{"compound": "LiSnAs", "space_group": "R-3m, No. 166", "system": "-1% biaxial strain parallel to (10-10)", "method": "PET-OMAD-S (machine-learned potential)", "mean atomic volume [Å^3/atom]": 22}
{"compound": "AgAlSe2", "space_group": "P3m1", "system": "-0.75% uniaxial strain along [1-100]", "method": "PBE0", "lowest Γ-point phonon frequency excluding acoustic modes (imaginary reported as negative) [cm-1]": 38.00}
{"compound": "Zr5Ru3", "space_group": "P4/mmm, No. 123", "system": "using the Ti5Ru3 cell parameters", "method": "DFT (PBEsol)", "remark": "without LO-TO splitting", "highest Γ-point phonon frequency [cm-1]": 306}
{"compound": "Ti5VNiPd", "space_group": "Pmm2, No. 25", "system": "+4.5% biaxial strain parallel to (100), zero out-of-plane strain", "method": "DFT (r2SCAN)", "remark": "without LO-TO splitting", "highest Γ-point phonon frequency [cm-1]": 298}